{"formula": "Pb hopping along Si⁰-Ge(for Si³⁺)-O at a Si(001)/SiO2 interface, model B (entry 4: Si-Si 2.36 Å, Si-O-Si 134°) at +2.5% strain", "xc": "PET-MAD (a learned potential)", "energy difference for the hop (final minus initial) [eV]": -0.550}
{"formula": "H diffusion (q = +1) via O-Si⁴⁺-O around site 16 in thick SiO2/Si(001) interface model D (Si-O-Si bond angles of 131° and 139°)", "xc": "r2SCAN (CP2K, relaxed, arrangements: 3)", "energy difference for the hop (final minus initial) [eV]": 0.450}